{"formula": "C2H12Ga2N2", "sg": "No. 14", "case": "P = 2 GPa", "xc": "r2SCAN+D4", "cell volume per atom [Å3/atom]": 8.3}
{"formula": "Ti2Ba3O7", "sg": "No. 44", "case": "under biaxial strain of -3% in the (010) plane, other dimensions fixed", "xc": "rSCAN", "conduction-band effective mass [m0]": 0.65}
{"formula": "Mn2Ba3S6", "sg": "No. 139", "case": "ferromagnetic", "xc": "HSE06 hybrid DFT", "total magnetic moment per atom [μB per atom]": 0.75}
{"formula": "MnAuCsTe2", "sg": "No. 67", "case": "magnetic configuration: parallel", "xc": "HSE06 hybrid DFT", "total magnetic moment per atom [μB per atom]": 1.00}